Computed values

| Crystal | System | Theory | Remark | Result |
|---|---|---|---|---|
| bare wurtzite ZnO(10-10) | surface Zn atom (bonded to 3 O, and to O of the adsorbate; level with the adsorbate-free surface's top heavy atom) beside the adsorbed product of the step AlMe2(OiPr) → AlMe(OiPr)* + Me*, coverage 0.75 per nm² | PBEsol ΔSCF on r2SCAN+rVV10 geometries | its lab check passed, but had no case like this; the product may have lower forms | core-level Zn 2p3/2 binding-energy shift (relative to the substrate's own line) 0.15 eV |
| GaN(0001) with 0.75 ML OH and 0.25 ML H₂O together capping every top Ga atom | Zn atom (in C2H5Zn; bonded to C, and to 3 O of the surface) of the adsorbed product of the step O-H* + ZnEt2 → O-ZnEt* + C2H6, coverage 0.95 × 10¹⁴ cm⁻² | PBEsol ΔSCF on r2SCAN+rVV10 geometries | not checked against measurements; the slab has an unscreened polarization field; the surface is metastable, as it has a lower form; the product may have lower forms | core-level Zn 2p3/2 binding-energy shift (relative to Zn bonded to 2 C in gaseous ZnEt2) -2.49 eV |
| amorphous InGaZnO₄ with a surface OH density of 6.9 nm⁻² | surface Zn atom (bonded to 3 O, and to N of the adsorbate; 1.0 Å below the adsorbate-free surface's top heavy atom) beside intact adsorbed (3-dimethylaminopropyl)dimethylindium, coverage 0.86 × 10¹⁴ cm⁻² | PBEsol ΔSCF on r2SCAN+rVV10 geometries | its lab check passed, but had no case like this; one small patch, and a learned potential made the glass; the surface is metastable, as it has a lower form; partly dissociated, with a bond stretched by over 18%; a bond of the surface opens | core-level Zn 2p3/2 binding-energy shift (relative to the substrate's own line) 0.18 eV |
| α-cristobalite SiO₂(101) slab with single (Q3) silanols at a coverage of 4.9 nm⁻² | Zn atom (in CH3O3Zn; bonded to 2 O, and to 2 O of the surface) of the adsorbed product of the step O-ZnMe* + O3 → O-Zn(OOOMe)* (earlier: ZnMe2 binds at O-H and loses Me as CH4), coverage 0.61 × 10¹⁴ cm⁻² | r2SCAN ΔSCF on r2SCAN+rVV10 geometries | not checked against measurements; the product may have lower forms | core-level Zn 2p3/2 binding-energy shift (relative to Zn bonded to 2 C in gaseous ZnMe2) -0.45 eV; initial-state part of the Zn 2p3/2 shift (relative to Zn bonded to 2 C in gaseous ZnMe2) -0.22 eV; final-state (screening) part of the Zn 2p3/2 shift (relative to Zn bonded to 2 C in gaseous ZnMe2) -0.23 eV |